First-principles data

compound	symmetry	functional	result
triclinic C₁₀H₈MnN₆O₄S₂	No. 2	r2SCAN+rVV10 shifted to the HSE06 gap	static refractive index n(0) 2.08; electronic part of the relative permittivity (εel) 4.31; index of refraction at 589 nm 2.92; zero-frequency electronic birefringence Δn(0) 0.595; birefringence at a wavelength of 589 nm 2.015; threshold energy for direct absorption of 1 per micrometer 2.09 eV
orthorhombic BaGa₂Te₂S₂	No. 66	r2SCAN+rVV10 shifted to the HSE06 gap	static refractive index n(0) 2.46; electronic part of the relative permittivity (εel) 6.04; index of refraction at 589 nm 2.66; zero-frequency electronic birefringence Δn(0) 0.342; birefringence at a wavelength of 589 nm 0.507; threshold energy for direct absorption of 1 per micrometer 2.79 eV
orthorhombic Sr₂Pb	No. 62	r2SCAN shifted to the HSE06 gap	static refractive index n(0) 4.13; electronic part of the relative permittivity (εel) 17.1; index of refraction at 589 nm 3.26; zero-frequency electronic birefringence Δn(0) 0.249; birefringence at a wavelength of 589 nm 0.120; threshold energy for direct absorption of 1 per micrometer 0.62 eV
monoclinic ordered CsBa₀.₅Sr₀.₅F₃	No. 14	r2SCAN shifted to the HSE06 gap	static refractive index n(0) 1.48; electronic part of the relative permittivity (εel) 2.19; index of refraction at 589 nm 1.49; zero-frequency electronic birefringence Δn(0) 0.002; birefringence at a wavelength of 589 nm 0.002; Abbe value 83
monoclinic Co₅Mn₃O₁₆	No. 8	r2SCAN+U shifted to the HSE06 gap	static refractive index n(0) 2.91; electronic part of the relative permittivity (εel) 8.47; index of refraction at 589 nm 3.51; zero-frequency electronic birefringence Δn(0) 0.170; birefringence at a wavelength of 589 nm 0.383; threshold energy for direct absorption of 1 per micrometer 2.18 eV
tetragonal Na₅CuO₂Se	No. 123	r2SCAN shifted to the HSE06 gap	static refractive index n(0) 1.79; electronic part of the relative permittivity (εel) 3.22; index of refraction at 589 nm 1.86; zero-frequency electronic birefringence Δn(0) 0.017; birefringence at a wavelength of 589 nm 0.013; Abbe value 15
trigonal ordered K₀.₅Na₀.₅CuSe	No. 164	r2SCAN shifted to the HSE06 gap	static refractive index n(0) 2.49; electronic part of the relative permittivity (εel) 6.19; index of refraction at 589 nm 2.61; zero-frequency electronic birefringence Δn(0) 0.572; birefringence at a wavelength of 589 nm 0.606; threshold energy for direct absorption of 1 per micrometer 1.26 eV
monoclinic C₇H₄FO₅PZn₂	No. 14	r2SCAN+rVV10 shifted to the HSE06 gap	static refractive index n(0) 1.74; electronic part of the relative permittivity (εel) 3.03; index of refraction at 589 nm 1.78; zero-frequency electronic birefringence Δn(0) 0.297; birefringence at a wavelength of 589 nm 0.343; Abbe value 24
trigonal C₆H₁₈Cl₂MnN₁₈O₄	No. 143	r2SCAN+rVV10 shifted to the HSE06 gap	static refractive index n(0) 1.67; electronic part of the relative permittivity (εel) 2.78; index of refraction at 589 nm 1.69; zero-frequency electronic birefringence Δn(0) 0.055; birefringence at a wavelength of 589 nm 0.059; Abbe value 52
tetragonal CdFeI₄	No. 82	r2SCAN+U+rVV10 shifted to the HSE06 gap	static refractive index n(0) 2.05; electronic part of the relative permittivity (εel) 4.22; index of refraction at 589 nm 2.14; zero-frequency electronic birefringence Δn(0) 0.021; birefringence at a wavelength of 589 nm 0.022; Abbe value 16
monoclinic C₄H₁₂N₂O₁₀P₂V₂	No. 14	r2SCAN+U+rVV10 shifted to the HSE06 gap	static refractive index n(0) 1.70; electronic part of the relative permittivity (εel) 2.90; index of refraction at 589 nm 1.72; zero-frequency electronic birefringence Δn(0) 0.110; birefringence at a wavelength of 589 nm 0.116; Abbe value 49
orthorhombic KGe₂N₃	No. 36	r2SCAN shifted to the HSE06 gap	static refractive index n(0) 2.12; electronic part of the relative permittivity (εel) 4.48; index of refraction at 589 nm 2.17; zero-frequency electronic birefringence Δn(0) 0.086; birefringence at a wavelength of 589 nm 0.098; Abbe value 27
tetragonal NaSr₂SbO	No. 123	r2SCAN+rVV10 shifted to the HSE06 gap	static refractive index n(0) 2.63; electronic part of the relative permittivity (εel) 6.89; index of refraction at 589 nm 2.82; zero-frequency electronic birefringence Δn(0) 0.199; birefringence at a wavelength of 589 nm 0.122; threshold energy for direct absorption of 1 per micrometer 1.07 eV
monoclinic Ac₂AsH₃	No. 12	r2SCAN shifted to the HSE06 gap	static refractive index n(0) 2.87; electronic part of the relative permittivity (εel) 8.24; index of refraction at 589 nm 3.60; zero-frequency electronic birefringence Δn(0) 0.071; birefringence at a wavelength of 589 nm 0.468; threshold energy for direct absorption of 1 per micrometer 1.92 eV
trigonal CsAgSnBr₆	No. 149	r2SCAN+rVV10 shifted to the HSE06 gap	static refractive index n(0) 1.81; electronic part of the relative permittivity (εel) 3.29; index of refraction at 589 nm 1.87; zero-frequency electronic birefringence Δn(0) 0.022; birefringence at a wavelength of 589 nm 0.031; threshold energy for direct absorption of 1 per micrometer 2.57 eV
rhombohedral Tl₃Dy₃HfS₈	No. 166	r2SCAN+rVV10 shifted to the HSE06 gap	static refractive index n(0) 2.55; electronic part of the relative permittivity (εel) 6.48; index of refraction at 589 nm 2.75; zero-frequency electronic birefringence Δn(0) 0.060; birefringence at a wavelength of 589 nm 0.084; threshold energy for direct absorption of 1 per micrometer 2.75 eV